According to HSE06, titanium at the scandium position (TiSc) (next to 3 As, 1 Ge and 2 Se) in Sc₄GeAs₂Se [P2/m] (12.5% Ti) has a density of states within about 0.4 eV of the Fermi level of 0.219 states/eV per atom.
At the r²SCAN+SOC level, the (100) surface of SrSnS2F [P4/nmm] (5.8 Å film) shows a density of states within about 0.2 eV of the Fermi level of 0.328 states/eV per atom.
According to r2SCAN, VSiSb [P4/nmm] has a formation energy of -0.3 eV/atom.
According to PBEsol, Mg₃La₂YZn₆In₃ [F222] has a density of states within about 0.4 eV of the Fermi level of 0.536 states/eV per atom and an energy of mixing from MgLaZn2In and MgYZn2In in the F222 structure of 2.046 meV/atom.
At the PBEsol level, gold at the zinc position (AuZn) in chalcopyrite ZnSnAs₂ [I4̄2d] (1 in 8) shows a substitution energy of 0.9 eV.
At the EAM (force field) level, Pt₃Pd₂Cu [P3̄m1] shows a bulk modulus of 241 GPa.
At the rMS-RPBEl level, RbVN2 [I-42d] (remark: doubtful) shows a hole mass (harmonic mean over directions) of 0.414 m_e.
According to HISS, a (110) film of Fe2Ge (about 11 Å thick, with Ru for the outermost Fe) (remark: doubtful) has a work function of 4.6 eV.
According to AM05, a neutral nitrogen vacancy (VN) in Ti₆Ga₂N [P4/mmm] (36-atom cell) has a density of states within about 0.4 eV of the Fermi level of 1.116 states/eV per atom.
According to LDA, rock-salt AgCl(001) (8.2 Å film) (remark: doubtful: it includes the strain energy of another functional's geometry) has a surface energy of 0.4 J/m2.
According to r²SCAN+rVV10, PtRh₄Ni₃ [Pmm2] has a density of states within about 0.4 eV of the Fermi level of 1.188 states/eV per atom, a spin polarisation near the Fermi level of -22.43 % and a largest spin moment on one atom of 0.975 μB.
According to WC, Pb substituting for Ga in BaGaTaO5 [C2/c] (1 in 4) has a net spin moment of the cell of 0.998 μB and a largest spin moment on one atom of 0.169 μB.
Experiment gives Ag (Fm-3m) a mean surface energy of 1.14 J/m² (crystal-vapour). At the HSE03 level, 4H-Ag(112̄0) [P6₃/mmc] (8.6 Å film) (remark: doubtful: it includes the strain energy of another functional's geometry) shows a surface energy of 0.8 J/m2.
According to r2SCAN, a neutral Ag vacancy (site 3 of 4) in Ag7Al [P-1] (24-atom cell) has a mean outward shift of the defect site's first shell of neighbours of -0.034 Å and a largest shift of a host atom of 0.088 Å.
According to HSE06+D3, a 2D form of MgCd₂Cl₆ [C2/m] (2 layers) has a calculated band gap of 5.4 eV.
According to MACE-MPA-0 (machine-learned potential), ScMo₂Al₂In₂ [Imm2] has a volume of 19 Å³/atom.
At the vdW-DF3-opt1 level, Ag₅Al₄(100) [I4/mmm] (8.7 Å film) (remark: doubtful: it includes the strain energy of another functional's geometry) shows a surface energy of 1.1 J/m2.
According to HSE06, Na₆AsPS₈ [Pm] has a mean distance from As to its 4 nearest neighbours of 2.162 Å and a mean distance from P to its 4 nearest neighbours of 2.040 Å.
According to PBEsol+D3, Cd₂ZnSe₃(112̄0) [P3m1] (8.4 Å film) (remark: doubtful: it includes the strain energy of another functional's geometry) has a surface energy of 0.5 J/m2.
According to r2SCAN, molybdenum at the titanium position (MoTi) in ordered TiTa₀.₅Nb₀.₅Co₆ [P4/mmm] (1 in 4) has a substitution energy of 0.8 eV.
According to rVV10, the neutral sulfur self-interstitial (Sᵢ) in Ta₂ReS₅Se [Cm] (36-atom cell, from the pure elements) has a formation energy of 2.0 eV.
At the PBEsol level, Fe₃Co₂Pt₄(001) [C2/m] (15.0 Å film) shows a mean distance to the nearest neighbour of 2.533 Å, a distance between the film's outermost nuclei of 13.75 Å and a shortest distance between two atoms of 2.436 Å.
At the r²SCAN+rVV10 level, ZrTaS2Te2 [P3m1] shows a density of states within about 0.4 eV of the Fermi level of 0.453 states/eV per atom.
According to PET-OMat-S (machine-learned potential), NbMoCo5Pt [P1] has a formation energy of -0.2 eV/atom.